compound, symmetry, case, theory, remark, result
FeIn3, "P42/mnm, tetragonal", in the RuIn3 lattice, r2SCAN, -, mean distance to the closest neighbouring atom 2.700 angstrom; mean distance d_avg of the 9 nearest atoms from the Fe site 2.732 angstrom
Y2Ni2Zn, "Immm, orthorhombic", shear strain of +0.75% between the [100] and [010] directions, r2SCAN, -, mean distance to the closest neighbouring atom 2.615 angstrom; minimum first-shell distance around Y 2.806 angstrom; maximum first-shell bond length around yttrium 3.501 angstrom
ruthenium tetroxide, "C2/c, monoclinic", -, r²SCAN+D3(BJ), doubtful, mean distance to the closest neighbouring atom 1.688 angstrom; minimum first-shell distance around O 1.688 angstrom; maximum first-shell bond length around oxygen 1.689 angstrom
CdIn2GeP4, "I-42m, tetragonal", in the CdIn2GeAs4 lattice, r2SCAN, -, mean distance to the closest neighbouring atom 2.509 angstrom; mean distance d_avg of the 4 nearest atoms from the P site 2.599 angstrom
TaNb2Si2, "P4/mbm, tetragonal", "under biaxial strain of +1.6% in the (110) plane, other dimensions fixed", r2SCAN, -, mean distance to the closest neighbouring atom 2.555 angstrom; minimum first-shell distance around Si 2.431 angstrom; maximum first-shell bond length around silicon 2.719 angstrom
TiSeO, P31, on the lattice of GeSeO, r2SCAN, -, mean distance to the closest neighbouring atom 1.995 angstrom; mean distance d_avg of the 2 nearest atoms from the Ti site 1.806 angstrom
Ti4SeS3Te4, "Cm, monoclinic", in the Hf4SeS3Te4 lattice, r²SCAN+D3(BJ), -, mean distance to the closest neighbouring atom 2.526 angstrom; mean distance d_avg of the 6 nearest atoms from the Ti site 2.665 angstrom
CuSnBi, "R-3m, rhombohedral", in the NiSnBi lattice, r²SCAN+D3(BJ), -, mean distance to the closest neighbouring atom 2.667 angstrom; mean distance d_avg of the 7 nearest atoms from the Cu site 2.720 angstrom
Pt2Si3, "P63/mmc, hexagonal", "ε = +1% along [11-20], all other strain components zero", r2SCAN, -, mean distance to the closest neighbouring atom 2.468 angstrom; minimum first-shell distance around Si 2.424 angstrom; maximum first-shell bond length around silicon 2.755 angstrom
WSnS4, "Cm, monoclinic", in the WSnSe4 lattice, r²SCAN+rVV10, -, mean distance to the closest neighbouring atom 2.443 angstrom
chalcopyrite cadmium tin phosphide, -, shear strain of +1.8% between the [110] and [001] directions, HSE06, -, mean distance to the closest neighbouring atom 2.528 angstrom; minimum first-shell distance around P 2.509 angstrom; maximum first-shell bond length around phosphorus 2.588 angstrom
zirconium trisulfide, "P21/m, monoclinic", shear strain of +2.25% between the [001] and [010] directions, HSE06+D3, -, mean distance to the closest neighbouring atom 2.320 angstrom; minimum first-shell distance around Zr 2.594 angstrom; maximum first-shell bond length around zirconium 2.715 angstrom
BaCa2Ag3O6, "C2/m, monoclinic", in the BaSr2Ag3O6 lattice, r2SCAN, -, mean distance to the closest neighbouring atom 2.219 angstrom; mean distance d_avg of the 8 nearest atoms from the Ca site 2.698 angstrom
V4Mn5, "I4/mmm, tetragonal", shear strain of +4.5% between the [001] and [100] directions, r2SCAN, -, mean distance to the closest neighbouring atom 2.418 angstrom; minimum first-shell distance around V 2.411 angstrom; maximum first-shell bond length around vanadium 2.541 angstrom
CaAl2As2, P63/mmc, on the lattice of CaTl2As2, r2SCAN, -, mean distance to the closest neighbouring atom 2.796 angstrom; mean distance d_avg of the 4 nearest atoms from the Al site 2.693 angstrom
C10H10Br2CdN6O2, "P-1, triclinic", in the C10H10Cl2CdN6O2 lattice, rVV10, -, mean distance to the closest neighbouring atom 1.288 angstrom; mean distance d_avg of the 6 nearest atoms from the Br site 2.757 angstrom
SrAu2GeO4, "I222, orthorhombic", "ε = -3% along [010], all other strain components zero", HSE06, -, mean distance to the closest neighbouring atom 1.935 angstrom; minimum first-shell distance around Au 2.059 angstrom; maximum first-shell bond length around gold 2.059 angstrom
IrRuZnGa, F-43m, "+2% biaxial strain in the (110) plane, other dimensions held", r2SCAN, -, mean distance to the closest neighbouring atom 2.618 angstrom; minimum first-shell distance around Ga 2.617 angstrom; maximum first-shell bond length around gallium 2.658 angstrom
WNi4Al3, "I4/mmm, tetragonal", "ε = +2% along [001], all other strain components zero", r2SCAN, -, mean distance to the closest neighbouring atom 2.522 angstrom; minimum first-shell distance around Al 2.509 angstrom; maximum first-shell bond length around aluminum 2.958 angstrom
CoNi3GeSi3, "Pm, monoclinic", in the CoPt3GeSi3 lattice, r2SCAN, -, mean distance to the closest neighbouring atom 2.368 angstrom; mean distance d_avg of the 10 nearest atoms from the Ni site 2.649 angstrom
alpha-tin monoxide, -, "ε = +2.4% along [110], all other strain components zero", r²SCAN+D3(BJ), -, mean distance to the closest neighbouring atom 2.229 angstrom; minimum first-shell distance around O 2.229 angstrom; maximum first-shell bond length around oxygen 2.229 angstrom
Sn3Ga, "Pm-3m, cubic", in the Cu3Ga lattice, r2SCAN, -, mean distance to the closest neighbouring atom 2.580 angstrom; mean distance d_avg of the 12 nearest atoms from the Sn site 2.580 angstrom
Ca2CuInO3S, "P4/nmm, tetragonal", in the Sr2CuInO3S lattice, HSE06, -, mean distance to the closest neighbouring atom 2.251 angstrom; mean distance between the Ca site and its first-shell neighbors 2.427 angstrom
Ti5CrMn6, Immm, "+3% uniaxial strain along [010], other dimensions held", r2SCAN, -, mean distance to the closest neighbouring atom 2.515 angstrom; minimum first-shell distance around Ti 2.513 angstrom; maximum first-shell bond length around titanium 3.023 angstrom